Simulation summary

supported Pd_6 cluster on bare NiAl(110), most stable structure located, not reacted with the substrate; r²SCAN+rVV10 (remark: this method missed its lab check; a larger cell may hold a lower, longer shape); −E_form per atom of the adsorbed cluster, relative to isolated adatoms (positive = stable): 0.20 eV; E_(N−1) + E1 − EN (adsorbed clusters and isolated adatom): 0.29 eV; cluster binding energy per atom with respect to atoms in vacuum (> 0 if bound): 4.42 eV; E_frag (4 + 2 atoms, fragments adsorbed): 0.52 eV; E_frag (3 + 3 atoms, fragments adsorbed): 0.66 eV
ZrSiO4 (I41/amd), vacancy of Zr, charge -1, spin 1/2, about C1 symmetry, nucleus: Zr with 8 O at 2.11 to 2.29 Å, 4.22 Å from the atom with the most spin; r²SCAN on HSE06 geometries (remark: this charge is never the stable one; the state is in doubt); e²qQ/h (⁹¹Zr): -21.4 MHz; net spin within the atom's Voronoi cell: 0.000 electrons
gallium nitride (GaN), pair made of iron on the gallium site and boron on the gallium site, charge +1, spin 3, about C1 symmetry, nucleus: Ga with 4 N at 1.94 to 1.96 Å, 3.18 Å from the atom with the most spin; DD-PBE0 on HSE06 geometries (remark: a state with opposed spins is lower; not HSE06's ground state; the isotropic part lacks core polarization); isotropic hf interaction constant a of ⁶⁹Ga: 5.68 MHz; Ga-69 dipolar hyperfine constant A_dip (A∥ = A_iso + 2A_dip): 0.99 MHz
interstitial C near the interface of SiO2 on 4H-SiC(1-100), 1.2 Å into the amorphous SiO2 from interface 2, bonded to 1 C + 3 Si at charge +2, bonded to 4 Si at charge -2; TASK (remark: one site in one model; includes a wider rearrangement of the stack; its rebonding leaves an atom further out short of a bond; the defect moves or rebonds away from this site; not converged with the cell's size; its depth differs with its charge; the same calculation in HSE06 missed its lab check); U_eff (q = +1): 1.30 eV
alpha-quartz silica, sulfur on the oxygen site, defect charge +1, C1 point symmetry; DFT (r2SCAN); average distance between the defect S atom and 2 neighboring Si atoms: 2.172 Å; total magnetic moment (spin contribution): 1 μ_B
t-Hf0.5Zr0.5O2 (P42/nmc) doped with N and F at 3.12% and 3.12% of the anion positions, respectively, cell and ions relaxed to zero stress, single Hf16Zr16O60N2F2 SQS cell; r²SCAN+rVV10 (remark: the tetragonal cell is distorted, and is tetragonal only on average); V per cation: 33.64 Å³
Ar hopping along the Rh/TiN coincidence interface (Rh(111) ∥ TiN(111), Ti-terminated), domain-matched at 16:13 surface unit cells, 13.9° twist, TiN carrying strains of -0.4% and -0.4%; DFT (r2SCAN) (remark: this method missed its lab check; an idealized interface); Ea along [-101], with any defect formation energy included: 2.49 eV; Ea along [1-21], with any defect formation energy included: 2.49 eV; change in diffusion activation energy from bulk to boundary (direction of lowest activation energy): -0.22 eV; activation energy of the triple product sδD_gb minus that of bulk diffusion (easiest direction): -1.11 eV
4H-silicon carbide, pair made of magnesium on the silicon site and boron on the carbon site, h site of Si, k site of C, net magnetization 2 μB in the +1 charge state and 1 μB in the 0 charge state, +1 charge state in a metastable structure; DD-r²SCAN (remark: one charge is never the lowest (negative U)); mass-weighted lattice relaxation ΔQ between the +1 and 0 charge states: 0.77 amu^½ Å; maximum atomic displacement between charge states +1 and 0: 0.06 Å
germanium (Ge), pair made of a substitutional sulfur impurity and a substitutional aluminum impurity, at the measured lattice, charge 0, spin 1/2, about C3v symmetry, nucleus: Ge with 4 Ge at 2.45 Å, 7.92 Å from the atom with the most spin, mean of 6 alike; PBEsol on HSE06 geometries (remark: the cell is far too small for this state; sensitive to the k-mesh; the isotropic part lacks core polarization); isotropic component of the germanium-73 hyperfine tensor: -12.4 MHz; ⁷³Ge dipolar hyperfine constant T (A∥ = a_iso + 2T): -0.21 MHz
interstitial H in amorphous In-W oxide (In:W = 5:1); DD-PBE0 (remark: a learned potential made the glass; the activation energy is too high, to judge by measurements on In-Ga-Zn oxides); σ(Em) for long-range migration from the deepest site, over samples, q = +1: 0.23 eV
H2O2* → 2 OH* on Cp-precovered Ir(111) (1.9 Cp/nm²), cell cross-section 1.61 nm^2; RPBE//rev-vdW-DF2 (remark: the layer has a lower arrangement that the search missed; the top lies below the separated reactants or products); reverse barrier height, Eb,rev, from products at infinite separation on the surface: 2.32 eV
cubic carbon (C) (Fd-3m, no. 227), substitutional calcium impurity, uncharged defects, concentration 1×10^20 cm^-3; r²SCAN + T-matrix and Boltzmann transport (remark: this method missed its lab check; rough, as its electronic state depends on the k-points; sensitive to a small gap between the defect's levels); phonon thermal conductivity at room temperature with the defect's mass mismatch but unchanged force constants: 808 W/(m·K); phonon thermal conductivity at room temperature with defect-induced force-constant changes but no mass difference: 574 W/(m·K)
pristine rutile TiO2(110), ligand transfer O* + PCl3 → O-PCl2* + Cl*, which hands Cl to a top Ti atom (originally bonded to 5 O), 1.15 nm^2 surface supercell; RPBE//r²SCAN+rVV10 (remark: not checked against measurements; a higher saddle may lie on the way; a lower path may exist; a spin crossing wasn't calculated; its electronic state is in doubt; other bonds change too; sensitive to the slab's thickness; the saddle covers only a later part of the step); TS energy relative to separated reactants: 1.30 eV
amorphous multicomponent oxide with In, Ga and Zn cations in a mole ratio of 2:1:2, In atom (bonded to 6 O at 2.14 to 2.21 Å), pristine structure from quench run 6; HSE06 on r²SCAN geometries (remark: such values missed their lab check, which had only other elements; a learned potential made the glass); QCC C_Q for In-115: -110 MHz
reaction Mo((CH3)3CN)2(N(CH3)2)2* + O* → Mo(CH3C(CH2)(CH3)N)((CH3)3CN)(N(CH3)2)2* + OH* on Mo(321) precovered with 7.8 O per nm², cell cross-section 1.67 nm^2; harmonic transition-state theory on RPBE//rev-vdW-DF2 (remark: the layer rearranges into a higher form than its reference, and a lower one may exist; it may split as it lands; may be too fast, as any rise to the separated fragments isn't counted); log10 of the site-normalized forward rate constant in s⁻¹ at unit coverages, 200 °C: -4.0; log10 of the site-normalized forward rate constant in s⁻¹ at unit coverages, 300 °C: -1.2; log10 of the site-normalized forward rate constant in s⁻¹ at unit coverages, 400 °C: 0.8
lone Zr adatom at a step of Rh(100) whose edge runs along a close-packed row; transition-state theory on RPBE with PBEsol's prefactor (remark: the same calculation in r2SCAN+rVV10 missed its lab check on barriers); jump rate per path parallel to the step at its foot, 25 °C: 3000 s⁻¹; jump rate per path parallel to the step at its foot, 100 °C: 200000 s⁻¹; jump rate per path parallel to the step at its foot, 250 °C: 2.4e+07 s⁻¹; jump rate per path parallel to the step at its foot, 400 °C: 3.4e+08 s⁻¹
amorphous phase of GeS2, reaction S-S + NH3 → S-NH2 + H-S of one molecule with one S-S bond, one bond chosen as typical (2.06 Å), attacked S coordinated by 1 S and 1 Ge, leaving S by 1 S and 1 Ge, angle to the bond 94°; transition-state theory on r²SCAN+rVV10 (remark: not checked against measurements; a learned potential made the glass; other bonds change too; may be several orders of magnitude too high; the highest of 2 saddles; includes a lasting rearrangement of the glass; no tunnelling or back reaction); log10 of the reaction rate per bond in s⁻¹ at 25 °C, in equilibrium with the gas at 1 bar: -27.0
an extra Ni atom in amorphous MgSiO3, charge +1, Fermi level at mid-gap, mean over cells' lowest sites; PBEsol on r²SCAN geometries (remark: not checked against measurements; a learned potential made the glass; the glass settled further in some cells); solution energy with respect to elemental bulk Ni: 1.73 eV; solution energy relative to a free Ni atom: -3.73 eV
[Pt(CH2N5)2(H2O)2](aq), square planar, singlet, ligand bound by 2 ring N; ligand, in any protonation state: 5-aminotetrazolate; ωB97M-V/SMD//B3LYP-D4 with no outer waters; highest occupied molecular orbital (HOMO) energy: -8.812 eV; LUMO energy (may be a diffuse state): 0.681 eV; continuum-model energy of solvation: -145.9 kJ mol⁻¹; μ: 15.60 D
aluminum nitride (AlN), pair made of zirconium on the aluminum site and oxygen on the nitrogen site, q = +1, S = 1/2, approximate Cs symmetry; hybrid DFT (HSE06); sum of Al atomic spin populations: 0.13 electrons; sum of N atomic spin populations: 0.16 electrons; sum of O atomic spin populations: 0.07 electrons; sum of Zr atomic spin populations: 0.65 electrons
bare (-111) surface of monoclinic ZrO2, B atom (bonded to 3 Cl, and to O of the surface) of intact adsorbed BCl3, θ = 0.75 nm⁻²; r²SCAN ΔSCF on r²SCAN+rVV10 geometries (remark: not checked against measurements); B 1s XPS peak shift in binding energy, referenced to B with 3 bonded Cl neighbours in BCl3 vapour: -2.34 eV; initial-state contribution to the B 1s core-level shift relative to B bonded to 3 Cl in gas-phase BCl3: -0.96 eV; final-state effect on the B 1s core-electron binding energy shift from B bonded to 3 Cl in gaseous BCl3: -1.38 eV
Mo-on-Si substitution near the interface between an amorphous SiO2 overlayer and a MoS2 monolayer, 6.9 Å into the amorphous SiO2 from interface 2, at a site bonded to 4 O, Fermi level at the VBM of monolayer MoS2, against bcc Mo and Si; HSE06+D3(BJ) (remark: one site in one model; a hybrid's energy for a metal is a doubtful reference; not checked against measurements); defect formation energy in charge state +1: 4.59 eV; defect formation energy in charge state 0: 5.12 eV
α-Ga2O3 (R-3c) with Mo on 3.12% of the Ga sites (1.3×10²¹ cm⁻³), periodic array of neutral dopants, at the undoped r2SCAN lattice, no spin-orbit coupling; DFT (r2SCAN) (remark: not checked against measurements); fraction of the conduction band edge state on molybdenum: 0.5 %; spin splitting at the bottom of the conduction band (E_minority − E_majority): 0.024 eV
amorphous In2O3 with an amorphous HfO2 overlayer, added F atom (bonded to 2 In at 2.34 to 2.37 Å with an angle of 115°; 6.6 Å into the amorphous In2O3 from the interface) at an O vacancy with added 2 F (charge 0; 5.5 Å into the amorphous In2O3 from the interface) in a stack; hybrid DFT (HSE06) (remark: one small model of the interface; includes a wider rearrangement of the stack); q_F (IAO, ground state): -0.54 e